{"compound": "Nb4CN3", "space_group": "Pm-3m", "method": "PBE", "remark": "doubtful: the cell and its end members may not have kept one structure", "ΔE_mix vs. Fm-3m NbC and Fm-3m NbN [meV atom⁻¹]": -2.190}
{"compound": "CdMgW2O8", "space_group": "P2", "method": "PBE", "calculated VBM–CBM gap [eV]": 3.13}
{"compound": "Mg4SnSi3N8", "space_group": "P3m1", "method": "PBEsol", "remark": "doubtful: it includes the strain energy of another functional's geometry", "ΔE_mix vs. P3m1 MgSiN2 and P3m1 MgSnN2 [meV atom⁻¹]": -4.544}
{"compound": "TaMoN2", "space_group": "P-3m1", "system": "Vac_Ta^×, 36-atom supercell, elemental reference states", "method": "LAK", "remark": "doubtful: it includes the strain energy of another functional's geometry", "defect formation enthalpy ΔH_f [eV]": 0.32}